Task: estimate the BLYP result for the (11-20) surface of LaZnSi (space group P63/mmc) (8.3 Å film) (remark: doubtful: it includes the strain energy of another functional's geometry).
Answer: surface energy σ 1.03 J m⁻²

Task: estimate the r2SCAN meta-GGA result for the (0 1 0) face of NiYb (space group #62) (9.7 Å thick film).
Answer: surface energy σ 1.23 J m⁻²

Q: What does r2SCAN+D3(BJ)-ATM give for the (110) surface of TaW2Mo (space group P4mm) (9.0 Å film)?
A: The surface energy σ is 3.52 J m⁻².

Q: What does MACE-MPA-0 (machine-learned potential) give for the (11-20) face of CoAgCu5 (space group #160) (5.2 Å thick film)?
A: The surface energy σ is 1.31 J m⁻².

Q: What does r2SCAN+rVV10 give for the (1 1 0) face of CoB (space group #141) (5.2 Å thick film)?
A: The surface energy σ is 2.68 J m⁻².

Q: What does r2SCAN meta-GGA give for the (110) surface of UAu2Al2 (space group Cmme) (4.3 Å film) (remark: not the ground state; doubtful: it includes the strain energy of another functional's geometry)?
A: The surface energy σ is 1.30 J m⁻².

Q: What does r2SCAN+D4 give for the (11-20) face of SrLaZn2Si2 (space group #164) (10.5 Å thick film)?
A: The surface energy σ is 1.34 J m⁻².

Q: What does DFT-LDA give for the (10-10) surface of AuCuSn2 (space group P-3m1) (7.3 Å film) (remark: doubtful: it includes the strain energy of another functional's geometry)?
A: The surface energy σ is 1.07 J m⁻².

Task: estimate the r2SCAN meta-GGA result for the (0 1 0) face of Mg5VRh6 (space group #65) (12.9 Å thick film).
Answer: surface energy σ 1.53 J m⁻²

Task: estimate the DFT (PBEsol) result for the (1 1 0) face of ScV2 (space group #139) (4.5 Å thick film).
Answer: surface energy σ 1.84 J m⁻²

Q: What does DFT (PBEsol) give for the (1 0 0) face of Hf6FeNi (space group #139) (8.9 Å thick film)?
A: The surface energy σ is 1.83 J m⁻².

Task: estimate the r2SCAN meta-GGA result for the (11-20) face of CrMoCN (space group #164) (6.9 Å thick film) (remark: doubtful).
Answer: surface energy σ 2.86 J m⁻²

Task: estimate the DFT-LDA result for the (1 0 0) face of NaCa3Bi2H (space group #71) (11.5 Å thick film) (remark: doubtful: it includes the strain energy of another functional's geometry).
Answer: surface energy σ 0.96 J m⁻²

Q: What does r2SCAN meta-GGA give for the (11-20) face of Au3Ag (space group #187) (8.6 Å thick film)?
A: The surface energy σ is 1.03 J m⁻².

Task: estimate the MACE-MPA-0 (machine-learned potential) result for the (100) surface of Fe2Co3Ni2 (space group C2/m) (3.8 Å film).
Answer: surface energy σ 2.44 J m⁻²

Task: estimate the r2SCAN meta-GGA result for the (0 0 1) face of Co3Ni (space group #59) (12.8 Å thick film).
Answer: surface energy σ 2.41 J m⁻²

Task: estimate the PET-OMat-S (machine-learned potential) result for the (10-10) surface of Ca3PdIn3Ge2 (space group P-62m) (18.9 Å film).
Answer: surface energy σ 0.77 J m⁻²

Task: estimate the r2SCAN meta-GGA result for the (0001) surface of Mg4PdAu2 (space group R-3m) (14.6 Å film).
Answer: surface energy σ 0.86 J m⁻²

Q: What does MACE-MPA-0 (machine-learned potential) give for the (11-20) face of SrPtZn (space group #187) (8.6 Å thick film)?
A: The surface energy σ is 0.76 J m⁻².

Q: What does HISS give for the (010) surface of MgSc5N6 (space group C2/m) (4.7 Å film) (remark: doubtful: it includes the strain energy of another functional's geometry)?
A: The surface energy σ is 3.44 J m⁻².

Q: What does r2SCAN+SOC give for the (110) surface of MgZrPdZn (space group F-43m) (18.3 Å film)?
A: The surface energy σ is 1.51 J m⁻².

Q: What does HISS give for the (0 1 0) face of Ti3Pt2PdZn2Al (space group #38) (12.8 Å thick film) (remark: doubtful: it includes the strain energy of another functional's geometry)?
A: The surface energy σ is 2.33 J m⁻².

Q: What does vdW-DF give for the (100) surface of Ti2W2CN (space group I-4m2) (6.3 Å film) (remark: doubtful: it includes the strain energy of another functional's geometry)?
A: The surface energy σ is 2.05 J m⁻².

Q: What does DFT-LDA give for the (11-20) face of MgZn2N2 (space group #164) (9.9 Å thick film) (remark: doubtful: it includes the strain energy of another functional's geometry)?
A: The surface energy σ is 1.81 J m⁻².